Computed values

| Crystal | Symmetry | Theory | Remark | Result |
|---|---|---|---|---|
| K6OTe2 | #225 | PBEsol | - | static dielectric constant κ 10.0 |
| WMoRhAg | #47 | MS2 | doubtful: it includes the strain energy of another functional's geometry | ΔHf 0.31 eV per atom |